DFT results

1. hydroxylated α-cristobalite SiO2(101) with 4.9 single silanols per nm², reaction O-GaCl2* + H → O-GaCl* + HCl (ligand's removal by a hydrogen atom; following O-H* + GaCl3 → O-GaCl2* + HCl; the grafted Ga is bonded to one O and one OH of the surface), 1.63 nm² slab cell: transition-state theory on rev-vdW-DF2//r²SCAN+rVV10 (remark: not checked against measurements) log10 of the number of barrier crossings per second per free site from the gas at 1 Torr, 100 °C 4.4, log10 of the number of barrier crossings per second per free site from the gas at 1 Torr, 200 °C 4.6, log10 of the number of barrier crossings per second per free site from the gas at 1 Torr, 300 °C 4.8, log10 of the number of barrier crossings per second per free site from the gas at 1 Torr, 400 °C 4.9